- CoBaTeO6 (space group C2, monoclinic): r2SCAN+U average on-site force constant of Ba 87 N/m, average on-site force constant of Co 478 N/m, average on-site force constant of Te 694 N/m, average on-site force constant of O 230 N/m
- trigonal K2GeF6: r²SCAN average on-site force constant of K 37 N/m, average on-site force constant of Ge 614 N/m, average on-site force constant of F 147 N/m
- L12 Pt3Er: r²SCAN average on-site force constant of Er 173 N/m, average on-site force constant of Pt 154 N/m
- C10H16N2O8 (space group P-1, triclinic): r2SCAN+rVV10 average on-site force constant of C 831 N/m, average on-site force constant of H 230 N/m, average on-site force constant of O 443 N/m, average on-site force constant of N 972 N/m
- FeLiPO4 (space group Cmcm, orthorhombic): r2SCAN+U average on-site force constant of Li 61 N/m, average on-site force constant of Fe 161 N/m, average on-site force constant of P 1005 N/m, average on-site force constant of O 331 N/m
- BiIn (space group P4/nmm, tetragonal): r2SCAN+rVV10 average on-site force constant of In 57 N/m, average on-site force constant of Bi 59 N/m
- K4FrH5 (space group C2/m, monoclinic): r2SCAN+rVV10 average on-site force constant of Fr 28 N/m, average on-site force constant of K 27 N/m, average on-site force constant of H 21 N/m
- thiospinel Cr2MgS4: r²SCAN average on-site force constant of Mg 114 N/m, average on-site force constant of Cr 195 N/m, average on-site force constant of S 148 N/m
- SrPO3F (space group P2_1/c, monoclinic): r²SCAN average on-site force constant of Sr 109 N/m, average on-site force constant of P 1056 N/m, average on-site force constant of O 354 N/m, average on-site force constant of F 193 N/m
- Mg3As2 (space group Ia-3): r²SCAN average on-site force constant of Mg 82 N/m, average on-site force constant of As 122 N/m
- FeTi2O10P2 (space group P2_1/c, monoclinic): r2SCAN+U average on-site force constant of Fe 171 N/m, average on-site force constant of Ti 410 N/m, average on-site force constant of P 987 N/m, average on-site force constant of O 325 N/m
- GaAu (space group Pnma, orthorhombic): r²SCAN average on-site force constant of Au 91 N/m, average on-site force constant of Ga 90 N/m
- CuCr3(PO4)4 (space group Pm): r2SCAN+U average on-site force constant of Cu 226 N/m, average on-site force constant of Cr 346 N/m, average on-site force constant of P 926 N/m, average on-site force constant of O 346 N/m
- V2TiO6 (space group Cm, monoclinic): r2SCAN+U average on-site force constant of Ti 325 N/m, average on-site force constant of V 404 N/m, average on-site force constant of O 229 N/m
- K3PO4 (space group Pnma, orthorhombic): r²SCAN average on-site force constant of K 48 N/m, average on-site force constant of P 988 N/m, average on-site force constant of O 293 N/m
- CoNa2GeO4 (space group Pmn2_1, orthorhombic): r2SCAN+U average on-site force constant of Na 74 N/m, average on-site force constant of Co 188 N/m, average on-site force constant of Ge 570 N/m, average on-site force constant of O 228 N/m
- V2La5O12 (space group C2, monoclinic): r2SCAN+U average on-site force constant of La 200 N/m, average on-site force constant of V 434 N/m, average on-site force constant of O 161 N/m
- Y4MgV3O12 (space group P-1): r2SCAN+U average on-site force constant of Y 215 N/m, average on-site force constant of Mg 193 N/m, average on-site force constant of V 346 N/m, average on-site force constant of O 191 N/m
- Ga2ZnTeSe3 (space group P1, triclinic): r2SCAN+rVV10 average on-site force constant of Zn 94 N/m, average on-site force constant of Ga 150 N/m, average on-site force constant of Te 131 N/m, average on-site force constant of Se 130 N/m
- Ce2SiO4Te (space group Pbcm): r2SCAN+U average on-site force constant of Ce 145 N/m, average on-site force constant of Si 685 N/m, average on-site force constant of O 247 N/m, average on-site force constant of Te 90 N/m
- AlMoO(PO4)2 (space group P4/ncc): r2SCAN+U average on-site force constant of Al 464 N/m, average on-site force constant of Mo 742 N/m, average on-site force constant of P 1043 N/m, average on-site force constant of O 382 N/m
- ZrSc3N4 (space group Cmmm, orthorhombic): r²SCAN average on-site force constant of Sc 225 N/m, average on-site force constant of Zr 283 N/m, average on-site force constant of N 200 N/m
- GaInZnTeSe3 (space group P1, triclinic): r2SCAN+rVV10 average on-site force constant of Zn 93 N/m, average on-site force constant of In 137 N/m, average on-site force constant of Ga 148 N/m, average on-site force constant of Te 122 N/m, average on-site force constant of Se 123 N/m
- C2H4N8O2Zn (space group C2/c, monoclinic): r2SCAN+rVV10 average on-site force constant of Zn 130 N/m, average on-site force constant of C 860 N/m, average on-site force constant of O 562 N/m, average on-site force constant of N 615 N/m, average on-site force constant of H 253 N/m
- ThCl4 (space group I41/a): r2SCAN+rVV10 average on-site force constant of Th 197 N/m, average on-site force constant of Cl 76 N/m
- Sc2Cu2Ba4O9 (space group Fmmm, orthorhombic): r²SCAN average on-site force constant of Ba 100 N/m, average on-site force constant of Cu 245 N/m, average on-site force constant of Sc 245 N/m, average on-site force constant of O 145 N/m
- Y2As4O9 (space group P-1): r²SCAN average on-site force constant of Y 200 N/m, average on-site force constant of As 399 N/m, average on-site force constant of O 221 N/m
- Mo2Hg2O7 (space group P-1, triclinic): r²SCAN average on-site force constant of Hg 141 N/m, average on-site force constant of Mo 744 N/m, average on-site force constant of O 247 N/m
- C12H24Cl2CuMn2N4O8 (space group P-1, triclinic): r2SCAN+rVV10 average on-site force constant of Cl 57 N/m
- ZnBiO3 (space group R3, rhombohedral): r²SCAN average on-site force constant of Bi 303 N/m, average on-site force constant of Zn 105 N/m, average on-site force constant of O 142 N/m
- FeB4 (space group Pnnm, orthorhombic): r²SCAN average on-site force constant of Fe 289 N/m, average on-site force constant of B 263 N/m
- ZnSrBaN2 (space group I4mm, tetragonal): r²SCAN average on-site force constant of Ba 99 N/m, average on-site force constant of Sr 74 N/m, average on-site force constant of Zn 229 N/m, average on-site force constant of N 143 N/m